Calculated properties

With DFT-PBEsol, we obtain for Mo3Sb4Te2S6 (P-6m2) an enthalpy of formation of -0.5 eV atom⁻¹. Calculations on CdF6Na2Zn (R3, no. 146) with DFT-r2SCAN yield an enthalpy of formation of -2.7 eV atom⁻¹. Calculations on IrNi2V (Pmmn, no. 59) with DFT-r2SCAN yield an enthalpy of formation of -0.3 eV atom⁻¹. With r²SCAN+rVV10, we obtain for F3MoNa3O3 (R3, no. 146) an enthalpy of formation of -2.7 eV atom⁻¹. With r²SCAN+rVV10, we obtain for B4NdRh2Ru2 (P-4, no. 81) an enthalpy of formation of -0.6 eV atom⁻¹. With DFT-r2SCAN, we obtain for LiAu2 (I4/mmm) an enthalpy of formation of -0.4 eV atom⁻¹. Calculations on Cs7RbS10Te2 (P1, no. 1) with r²SCAN+rVV10 yield an enthalpy of formation of -1.0 eV atom⁻¹. Calculations on C16HgRb4 (P-3m1, no. 164) with DFT-r2SCAN yield an enthalpy of formation of 0.0 eV atom⁻¹. Calculations on NaSnBr3 (Cc) with r²SCAN+rVV10 yield an enthalpy of formation of -1.2 eV atom⁻¹. Calculations on BiO2Y2 (I4/mmm, no. 139) with DFT-r2SCAN yield an enthalpy of formation of -2.9 eV atom⁻¹. Calculations on CuNa3OTe (I4mm, no. 107) with DFT-r2SCAN yield an enthalpy of formation of -1.0 eV atom⁻¹. With DFT-r2SCAN, we obtain for AcBO3 (R3m, no. 160) an enthalpy of formation of -3.3 eV atom⁻¹. With DFT-r2SCAN, we obtain for AlNi2Zn2 (I4/mmm, no. 139) an enthalpy of formation of -0.4 eV atom⁻¹. Calculations on KLi3O12Ta4 (Im-3, no. 204) with r²SCAN+rVV10 yield an enthalpy of formation of -3.0 eV atom⁻¹. Calculations on Hg2O8STe2 (C2/c, no. 15) with DFT-HSE06 yield an enthalpy of formation of -0.9 eV atom⁻¹. Calculations on ClF4Rb (I4/mcm, no. 140) with r²SCAN+rVV10 yield an enthalpy of formation of -1.6 eV atom⁻¹. Calculations on HfZrAu2Ga2 (P-6m2) with DFT-r2SCAN yield an enthalpy of formation of -0.6 eV atom⁻¹. Calculations on As2Cs2Li3Mg (P3m1, no. 156) with DFT-r2SCAN yield an enthalpy of formation of -0.7 eV atom⁻¹. With DFT-r2SCAN, we obtain for InPd2Ti2 (P4/mbm, no. 127) an enthalpy of formation of -0.5 eV atom⁻¹. Calculations on F23Hg6K3Sn4 (C2/m, no. 12) with DFT-r2SCAN yield an enthalpy of formation of -2.4 eV atom⁻¹. With DFT-r2SCAN, we obtain for Al3Ge3INa4O12 (P-43n, no. 218) an enthalpy of formation of -2.4 eV atom⁻¹. Calculations on MgZnF4 (P21/c) with DFT-r2SCAN yield an enthalpy of formation of -3.2 eV atom⁻¹. With DFT-PBEsol, we obtain for AsLiSnTe (Pca21, no. 29) an enthalpy of formation of -0.4 eV atom⁻¹. Calculations on BaI6Sn2 (R-3m, no. 166) with r²SCAN+rVV10 yield an enthalpy of formation of -1.0 eV atom⁻¹.